When NaCaBO3 [P6_3/mmc] is calculated with r2SCAN, the density is 2.61 g/cm³ and the cohesive energy is 5.70 eV/atom.
When InSb2Te [R-3m] is calculated with r2SCAN, the density is 5.70 g/cm³, the energy above competing phases is 21 meV/atom, the cohesive energy is 2.66 eV/atom and the states at Fermi level is 0.06 per eV per atom.
We ran r2SCAN+rVV10 on CaLaN [R3m] and found that its density is 4.41 g/cm³ and its cohesive energy is 4.72 eV/atom.
We ran r2SCAN+rVV10 on KNa4Sb4 [Immm] and found that its density is 4.19 g/cm³, its energy above competing phases is 79 meV/atom, its cohesive energy is 2.26 eV/atom and its states at Fermi level is 0.29 per eV per atom.